Calculations on NaCuF₂ (R-3m) with r2SCAN + SOC yield a valence-band spin-splitting energy of 0.00 meV, an α (VB spin splitting) of 0.00 eV Å, a conduction-electron spin splitting of 0.00 meV and a k-linear conduction-band spin-splitting coefficient of 0.00 eV Å.
With r2SCAN + SOC, we obtain for Na4In3GaO8 (R-3m) a valence-band spin-splitting energy of 0.00 meV, an α (VB spin splitting) of 0.00 eV Å, a conduction-electron spin splitting of 0.00 meV and a k-linear conduction-band spin-splitting coefficient of 0.00 eV Å.
Calculations on CsPt2S3 (R-3m) with r2SCAN + SOC yield a valence-band spin-splitting energy of 0.00 meV, an α (VB spin splitting) of 0.00 eV Å, a conduction-electron spin splitting of 0.00 meV and a k-linear conduction-band spin-splitting coefficient of 0.00 eV Å.
With r2SCAN + SOC, we obtain for PbAcO₂I (P2₁/m) a valence-band spin-splitting energy of 0.00 meV, an α (VB spin splitting) of 0.00 eV Å, a conduction-electron spin splitting of 0.00 meV and a k-linear conduction-band spin-splitting coefficient of 0.00 eV Å.
Calculations on γ-palladium(II) chloride with r2SCAN + SOC yield a valence-band spin-splitting energy of 0.00 meV, an α (VB spin splitting) of 0.00 eV Å, a conduction-electron spin splitting of 0.00 meV and a k-linear conduction-band spin-splitting coefficient of 0.00 eV Å.
Calculations on K₂U₃O₈(IO₃)₄ (P-1) with r2SCAN + SOC yield a valence-band spin-splitting energy of 0.00 meV, an α (VB spin splitting) of 0.00 eV Å, a conduction-electron spin splitting of 0.00 meV and a k-linear conduction-band spin-splitting coefficient of 0.00 eV Å.
Calculations on Na₄Sn₃F₁₀ (C2/c) with r2SCAN + SOC yield a valence-band spin-splitting energy of 0.00 meV, an α (VB spin splitting) of 0.00 eV Å, a conduction-electron spin splitting of 0.00 meV and a k-linear conduction-band spin-splitting coefficient of 0.00 eV Å.
With r2SCAN + SOC, we obtain for C13H9Cl2N5O2S (P-1) a valence-band spin-splitting energy of 0.00 meV, an α (VB spin splitting) of 0.00 eV Å, a conduction-electron spin splitting of 0.00 meV and a k-linear conduction-band spin-splitting coefficient of 0.00 eV Å.